| Crystal | Space group | Functional | ΔEf [eV per atom] |
|---|---|---|---|
| CaSb | P63/mmc | r²SCAN | -1.09 |
| AlGaK | P4/nmm | r²SCAN | -0.10 |
| AgTe3 | Im-3m | r²SCAN+rVV10 | -0.02 |
| yttrium monotelluride | P4/nmm | r²SCAN | -1.53 |